Q: What does PBEsol give for the band of the antisymmetric deformation of SiH3 bonded to Ge (2 modes per cell) at the reacting site after the step SiH4(g) → SiH3* + H* (at neighbouring atoms of two dimers in one row (bare Ge and bare Ge)) on bare Si(001)-2×1 (2.4 nm² cell) (remark: not checked against measurements; the product may have lower forms; rough, from few k-points)?
A: The integrated IR absorption intensity per cell, summed over both in-plane polarisations is 110 km/mol.